Calculated properties

| Compound | Space group | Case | Functional | Remark | Result |
|---|---|---|---|---|---|
| amorphous indium gallium oxide with an atomic In:Ga ratio of 3:1 | - | In atom (bonded to 5 O; 3.48 Å from the defect) at interstitial H (charge +1; as a hydroxyl; nearest metals In at 2.7 Å, In at 2.7 Å, In at 2.8 Å, Ga at 3.1 Å and In at 3.5 Å) | HSE06 on r2SCAN geometries | such values missed their lab check, which had only other elements; a learned potential made the glass | ¹¹⁵In NMR quadrupolar coupling parameter C_Q -182 MHz |
| O2 adsorbed on Ru(10-15) precovered with 1.2 dmpd per nm² | - | 1.69 nm² cell, dmpd: 2,4-dimethylpentadienyl | optB88-vdW//rev-vdW-DF2 | the same calculation in rev-vdW-DF2 missed its lab check on clean surfaces; an adsorbed state may be short-lived; it may split as it lands | adsorption energy (negative values indicate binding) -3.02 eV |
| reaction Rh(C2H4)2(acac)* → Rh(CH3C(O)CHC(CH2)O)(C2H4)2* + H* on Rh(111) precovered with 10.2 O per nm² | - | 1.57 nm² cell, acac: acetylacetonate | optB88-vdW//rev-vdW-DF2 | the same calculation in rev-vdW-DF2 missed its lab check on clean surfaces' barriers; it binds differently on the clean surface | transition-state destabilisation relative to the clean surface, both energies referenced to the gas (positive = less stable) 1.45 eV |
| clean Mo(100) + 1.3 Cl/nm² | - | recoil ejection of MoCl from the surface, kick along the outward normal to the group MoCl as a whole with ligands that it shared with its neighbours, which has 9 Mo-Mo and 1 Cl-Mo bonds to the surface and whose Mo lies 2.11 Å below the highest atom, 0.79 nm² cell at 0 K | r2SCAN+rVV10 on r2SCAN geometries | the same calculation in r2SCAN missed its lab check on differences between elements' cohesive energies | unrelaxed binding energy of MoCl (cost of removal as a neutral unit, all atoms fixed) 8.04 eV |
| amorphous InGaZnO_x (In/Ga/Zn molar ratio 4/1/1) | - | O atom (neighbours Ga at 1.87 Å (which has 4 O), Ga at 1.98 Å (4 O), Zn at 2.05 Å (3 O), In at 2.18 Å (5 O); 2.54 Å from the defect) at an O vacancy (charge 0; the missing O was bonded to 2 In, 1 Ga and 1 Zn; nearest metals Zn at 1.7 Å, Ga at 1.7 Å, In at 2.4 Å, In at 2.4 Å and Ga at 3.3 Å) | r2SCAN with half a core hole | such values missed their lab check; a learned potential made the glass | O K-edge XANES onset shift (same atom, with defect minus without) -0.66 eV; O K-edge XANES centroid shift (same atom, with defect minus without) -0.19 eV |
| H/Si(100)-(2×1) (1 ML, one H per dimer atom) | - | F atom (bonded to Si of the surface; one of 3 alike) of reacted ClF3 (split into Cl (on Si) and 3 × F (on Si)), adsorbate coverage of 0.85 per nm² | HSE06 ΔSCF on r2SCAN+rVV10 geometries | not checked against measurements; other products may be lower | F 1s core-electron binding-energy shift relative to molecular ClF3 in the gas phase, F bound to Cl, mean over 3 atoms -2.52 eV |
| TaH2I3 + H2 → TaH3I2 + HI TS (protolysis, gas phase) | - | singlet PES | ωB97X-D3(BJ) | - | H···I separation in the nascent bond 1.64 Å; Mayer bond order between the bond-forming H and I atoms 0.86 |
| Re_n (n = 6) on bare rutile-phase TiO2(110) | - | lowest-energy structure found, unreacted with the surface | PBEsol | the same calculation in r2SCAN+rVV10 missed its lab check; rests on an intact structure that is metastable against reacting with the surface; a cluster reacted with the surface in this method; depends on the slab's thickness | energy per atom to break the cluster up completely into isolated adatoms on the surface 2.59 eV; energy required to detach a single atom from the cluster onto the bare surface as an isolated adatom 3.29 eV; energy to split into supported clusters of 4 and 2 atoms 3.65 eV |
| monoclinic zirconia | P2_1/c, monoclinic | oxygen vacancy adjacent to titanium replacing zirconium, global-minimum configuration found for each charge state | HSE06 | the supercell may bias an open shell's anisotropy; not checked against measurements | hydrostatic strain-induced shift in formation energy for charge state q = 0 at ΔV/V = -1.5% -77 meV; hydrostatic strain-induced shift in formation energy for charge state q = 0 at ΔV/V = +1.5% 74 meV; formation energy at -2% (001) biaxial strain relative to the unstrained crystal, q = 0 -118 meV; formation energy at +2% (001) biaxial strain relative to the unstrained crystal, q = 0 45 meV; strain-induced shift in formation energy for charge state q = 0, uniaxial stress along [100], ε = -1% -10 meV; strain-induced shift in formation energy for charge state q = 0, uniaxial stress along [100], ε = +1% 7 meV |
| bare MgO(100) | - | C atom (bonded to H, 2 C and Co; one of 5 alike) of intact adsorbed CoCp(CO)2, coverage 0.71 per nm² | HSE06 ΔSCF on r2SCAN+rVV10 geometries | its lab check passed, but had no case like this; less sure, as electrons probably drifted into a level that the hole pulls down | binding energy E_b of the carbon 1s level with respect to the vacuum level of the surface without adsorbates (calibrated to one measured line) 290.51 eV |
| surface reaction CH3CCH3_ads → CH3CCH2_ads + H_ads on NiSi(010) terminated by both Ni and Si atoms (axis convention b < a < c) | - | - | rev-vdW-DF2 | not checked against measurements | reaction energy with each species adsorbed separately 0.05 eV |
| lone bismuth adatom on monolayer WSe2 | - | - | transition-state theory on rev-vdW-DF2 with r2SCAN+rVV10's prefactor | the same calculation in r2SCAN+rVV10 missed its lab check on barriers; a closer site of lower spin may have been missed; only a scale, as the barrier is under 3 kT | per-path rate constant for hopping in the lowest-barrier direction at 25 °C 1.2e+11 s⁻¹; per-path rate constant for hopping in the lowest-barrier direction at 100 °C 1.5e+11 s⁻¹; per-path rate constant for hopping in the lowest-barrier direction at 250 °C 1.8e+11 s⁻¹; per-path rate constant for hopping in the lowest-barrier direction at 400 °C 2e+11 s⁻¹ |
| unmodified iridium (111) | - | ordered monolayer of the phosphonic acid C12H24F3O3P (R-PO(OH)2 → RPO3H* + ½ H2, R = 12,12,12-trifluorododecyl), 4.49 × 10¹⁴ molecules/cm², 2 per cell | rev-vdW-DF2 | this kind of calculation missed its lab check; such changes were mostly too negative | ΔWF upon coating -0.37 eV |
| Cp abstraction from adsorbed AlCpCl2, giving adsorbed AlCl2 and adsorbed Cp, on Al/Ru-terminated RuAl(110) | - | - | harmonic transition-state theory on RPBE//rev-vdW-DF2 | - | log₁₀ of the surface reaction probability per collision from the gas phase at 300 °C 0.0 |
| wurtzite GaN with Ca on 16.7% of the cation sites and Hf on 16.7% of the cation sites | - | (0001) film at +2% biaxial strain, one quasi-random Ga32Ca8Hf8N48 cell, uniform polarization reversal through the layered hexagonal structure | r2SCAN+rVV10 | - | transition-state cell volume normalized per cation site 24.34 Å³; c/a ratio at the saddle point 1.412; calculated electronic band gap (at the transition state) 1.73 eV |
| a bilayer of BiTeI (Te-Bi-I from the bottom) on BiTeI (I-Bi-Te from the bottom) in AcB CaB stacking | - | sites lettered from the bottom, anions in capitals | rev-vdW-DF2 | not checked against measurements; sensitive to the choice of valence shells | interlayer spacing d (between the facing atomic planes) 3.052 Å |
| AlP (F-43m) with Si replacing 1.56% of the Al atoms (3.8×10²⁰ cm⁻³) | - | neutral dopants on a regular lattice, r2SCAN cell of the dopant-free crystal, SOC off | r2SCAN | the same calculation in HSE06 missed its lab check | calculated Δ(E_C − E_V) on doping for the host-like band edges -0.025 eV |
| Mn_5 cluster adsorbed on Al(111) | - | no reaction with the surface | r2SCAN+rVV10 | this method missed its lab check; rests on an intact structure that is metastable against reacting with the surface | heaped or upright minus flat-lying energy difference 0.50 eV |
| the reaction SiH2CH3* → SiHCH3* + H* on Si/Ti-terminated C54-TiSi2(131) (axes a < b < c) | - | - | r2SCAN+rVV10//rev-vdW-DF2 | the same calculation in rev-vdW-DF2 missed its lab check | activation energy from the adsorbed reactant 0.37 eV |
| aqueous conversion of [Ta(C7H4O3)(OH)3(H2O)] (octahedral, singlet, ligand bound by 1 carboxyl O and 1 phenolic O) to [Ta(C7H5O3)(OH)4(H2O)] (octahedral, singlet, ligand bound by 1 carboxyl O, protonated at phenolic O) | - | balanced by liquid water; ligand, in any protonation state: salicylate | ωB97M-V/SMD//B3LYP-D4 with 12 explicit outer waters and a learned potential's vibrations | not checked against measurements; unsure by about 10 kJ/mol | standard Gibbs energy change at 25 °C 17.0 kJ/mol |
| AlSb (F-43m) with Ge replacing 1.56% of the Al atoms (2.7×10²⁰ cm⁻³) | - | periodic doping, neutral charge state, lattice vectors held at pristine r2SCAN+rVV10 values, SOC off | r2SCAN | not checked against measurements | doping-induced valence band edge shift (aligned at the host cores) -0.008 eV; band-unfolding weight of the VBM state 100 %; Ge share of the VB edge 0.3 %; conduction-band shift ΔE_c relative to the undoped crystal, aligned at the host cores 0.009 eV; CBM spectral weight 93 %; proportion of the CBM wavefunction residing on Ge 2.0 % |
| amorphous indium zinc oxide with an atomic In:Zn ratio of 5:1 | - | O atom (bonded to 3 In; 2.98 Å from the defect) at an O vacancy (charge +2; the missing O was bonded to 3 In and 1 Zn; nearest metals Zn at 2.1 Å, In at 2.4 Å, In at 2.5 Å, In at 2.6 Å and In at 3.1 Å) | r2SCAN | such values missed their lab check; a learned potential made the glass | ¹⁷O NMR quadrupolar coupling parameter C_Q 5.55 MHz; quadrupolar asymmetry parameter η_Q 0.14 |
| 3R-molybdenum disulfide | R3m, rhombohedral | iodine replacing sulfur, at the 3a Wyckoff position with 3 Mo nearest neighbours, average distance 2.40 Å | r2SCAN+rVV10 with HSE06 band edges | this method missed its lab check on levels | ZPL for capture of a valence-band hole (initial charge state 0) 1.02 eV; lattice reorganization energy λ (h⁺ capture, initial q = 0) 0.05 eV; photoluminescence linewidth at 300 K for recombination of a valence-band hole with the defect in charge state 0 0.12 eV |
| alpha-quartz SiO2 | P3221 | Ga on Si's site next to S on O's site, charge +2, C1 symmetry, local vibrational mode: the only one, mainly a stretch of O-S, in a phonon gap | r2SCAN | its lab check passed, but had no case like this; may lie within the host's longitudinal optical band | isotopic shift of the harmonic frequency on replacing the defect's ³²S with ³⁴S -6.6 1/cm |